First-principles data

compound  space group  system  theory  remark  E_surf [J m⁻²]
Cs2LiCrBr6  P-3m1  (10-10) surface, 12.9 Å film  PBEsol  -  0.10
Bi3Se3O  P63/m  (0001) surface, 9.0 Å film  PBEsol  -  0.23
LiLuS2(101) surface  I41/amd  9.5 Å film  N12  doubtful: it includes the strain energy of another functional's geometry  0.45
CoPt3Ni3  R3m  (11-20) surface, 4.0 Å film  r2SCAN  doubtful: it includes the strain energy of another functional's geometry  2.13
Ca2AuBi(110) surface  Fm-3m  10.6 Å film  LAK  doubtful: it includes the strain energy of another functional's geometry  0.45
InGaNAs(11-20) surface  R3m  9.3 Å film  PBEsol  -  0.26
ordered In0.2Ga0.8Sb(100) surface  I-4  19.6 Å film  HSE06  -  0.71
Hf3Co2Cu(110) surface  P4/mmm  8.9 Å film  PBEsol  -  1.87
cubic dizirconium carbide(001) surface  -  9.3 Å film  vdW-DF3-opt1  doubtful: it includes the strain energy of another functional's geometry  2.00
PbTe2  Pa-3  (001) surface, 11.4 Å film  r2SCAN  -  0.18
Cs2PdH4  P42/mnm  (100) surface, 15.3 Å film  r2SCAN  -  0.18
TaRhCoZn  F-43m  (110) surface, 4.2 Å film  PBEsol  -  2.15
Ca6Mg2N(111) surface  Fm-3m  17.7 Å film  r2SCAN  -  0.59
Cu2AlBS4(100) surface  I-4  10.1 Å film  LDA  doubtful: it includes the strain energy of another functional's geometry  1.28
HfZrSn(10-10) surface  P-62m  20.0 Å film  HISS  doubtful: it includes the strain energy of another functional's geometry  2.04
Ca2Mg3Y(110) surface  P4/mmm  5.4 Å film  HISS  doubtful: it includes the strain energy of another functional's geometry  0.70
Ti6WAl5  Cmmm  (010) surface, 18.5 Å film  EAM (force field)  -  1.01
MgMnSi(100) surface  P4/nmm  3.8 Å film  PBEsol  -  1.71
Cu2SnS3 (dicopper tin trisulfide)  Fdd2  (010)-oriented surface, 17.1 Å film  r2SCAN  -  0.50
Au5Ag4Al  P4/mmm  (110) surface, 8.3 Å film  r2SCAN  -  0.99
RuGa2(001) surface  Fddd  8.7 Å film  HSEsol  doubtful: it includes the strain energy of another functional's geometry  2.16
Ir2Cu3Al3(11-20) surface  P3m1  8.3 Å film  HSE06  doubtful: it includes the strain energy of another functional's geometry  1.63
MgLa4Cu(101) surface  P4/mmm  10.6 Å film  PBEsol  -  0.93
Hf2RuAu6  C2/m  (001) surface, 6.2 Å film  HSE06  doubtful: it includes the strain energy of another functional's geometry  1.58